Computed values

* Ga11SiO18 (Cm, #8): r²SCAN volume 10.6 Å³ per atom
* Mn2Co4InSn (R-3m, #166), double counting: fixed, bands: r2scan, kelvin: 600: r2SCAN+DMFT at 600 K with a fixed double counting resistivity's change with a tenth of the assumed scattering rate 18 %, paramagnet's power factor at 600 K by DMFT 0.4 μW/(cm K²), paramagnet's electronic thermal conductivity at 600 K by DMFT 9.1 W/(m K)
* Zr12O23 (P1): r²SCAN bulk modulus 155 GPa
* Cd2Se3S (P21, #4), temperature: 600, bands: hse06, carriers: holes, doping: 19: AMSET without the carriers' screening of phonons (r2SCAN's bands fitted to HSE06's, with spin-orbit coupling) Seebeck coefficient with 10¹⁹ holes per cm³ at 600 K by AMSET 438 μV/K, peak power factor with holes at 600 K by AMSET 18.6 μW/(cm K²), peak power factor with holes at 600 K by AMSET along the best axis 19.4 μW/(cm K²), ratio of the best axis's peak power factor with holes at 600 K by AMSET to the worst axis's at that doping 1.1, peak figure of merit with holes at 600 K for an assumed lattice 0.71
* NiRh2ZrO6 (R3, #146): r²SCAN density 6.84 g/cm³, energy above competing phases 85 meV/atom, cohesive energy 5.54 eV/atom
* AgGe2Br5 (C2/m, #12): a fit to the RPA's screening (on r2SCAN's bands) inverse range of the screening 1.18 Å⁻¹
* NiAu3O6 (P3121), temperature: 300, grain: 50: Boltzmann equation in r2SCAN+U mean width of the phonons, as a share of their frequency, at 300 K by the Boltzmann equation in r2SCAN+U 0.96 %, share of the lattice thermal conductivity that is tunnelling between modes at 300 K by the Boltzmann equation in r2SCAN+U 2.11 %
* Y2ScN3 (P-3m1): Boltzmann equation in the hybrid HSE06 share of the lattice thermal conductivity that is tunnelling between modes in HSE06 at 300 K 4.00 %, ratio of the best direction's lattice thermal conductivity to the worst's at 300 K by the Boltzmann equation in HSE06 1.06, lattice thermal conductivity in its worst direction at 300 K by the Boltzmann equation in HSE06 11.97 W/(m K), mean width of the phonons, as a share of their frequency, in HSE06 at 300 K 2.0 %, mean lattice thermal conductivity at 300 K by the Boltzmann equation in HSE06 12.48 W/(m K)
* Sc4SbSeI4(001) surface (P2/m, #10): r²SCAN surface energy 0.03 J/m²
* TlCuZn2As2S6 (I222, #23): r²SCAN formation energy -0.51 eV per atom
* Ba3SrSi8 (P-3m1, #164): r²SCAN density 3.99 g/cm³, energy above competing phases 30 meV/atom, cohesive energy 4.19 eV/atom, states at Fermi level 0.22 per eV per atom
* NbSbF10(1-11) surface (P-1, #2): r2SCAN+rVV10 surface energy 0.19 J/m²
* TiSn3O8 (Cmmm, #65): r²SCAN shear modulus 103 GPa, Young's modulus 266 GPa
* ZrMo4Ge3 (I4/mcm): r²SCAN formation energy -0.10 eV per atom
* YAg3OBr4 (P4/nmm), gap: HSE06, wavelength: 193, period: 100, width: 30, height: 150: an index that was given by hand (remark: with an index that was given by hand) wire-grid extinction ratio at 193 nm 62.9 dB, wire-grid transmittance at 193 nm 28 %, film's refractive index n at 193 nm 2.21, film's extinction coefficient k at 193 nm 1.18
* Al4Ge3O12 (Pnma, #62): HSE volume 11.4 Å³ per atom
* delafossite CuInO2: strained cells' levels (r2SCAN, without spin-orbit coupling) holes' deformation potential 1.3 eV
* Li2Ti3Pd2AuIn3(107) surface (I-4m2, #119): r²SCAN (remark: may be polar) surface energy 1.69 J/m²
* Ba2Os3IrB4 (P-4m2, #115): r2SCAN, with independent particles film's extinction coefficient k at 248 nm 1.69, film's refractive index n at 248 nm 2.63
* Sc3SiSe2 (P-3m1, #164): r²SCAN density 4.30 g/cm³, energy above competing phases 48 meV/atom, cohesive energy 5.13 eV/atom, states at Fermi level 0.35 per eV per atom
* MgFe2As2 (P42/nmc, #137): r²SCAN formation energy -0.23 eV per atom
* Ta2NbMoCN3 (P3m1, #156): r²SCAN density 11.71 g/cm³, energy above competing phases 67 meV/atom, cohesive energy 7.24 eV/atom, states at Fermi level 0.15 per eV per atom
* Hf2Co17 (R-3m, #166): r²SCAN formation energy -0.07 eV per atom
* Ti3C2H (P-3m1, #164): r²SCAN volume 10.1 Å³ per atom